Calculated properties

Compound	System	Functional	Unit-cell parameter c [Å]	Mass per unit volume [g cm⁻³]	⟨dNN⟩ [Å]	Minimum distance from B to its nearest neighbors [Å]	Longest B–neighbour distance in the first coordination sphere [Å]	avg. transverse strain εT [%]	experimental value
hexagonal BN	+1.6% axial strain in the [11-20] direction	rev-vdW-DF2	6.553	2.277	1.449	1.449	1.463	-0.136	unstrained BN (hexagonal (h-BN), P63/mmc): a = 2.504, c = 6.666 Å; unstrained BN (hexagonal, P63/mmc): density = 2.2 g/cm³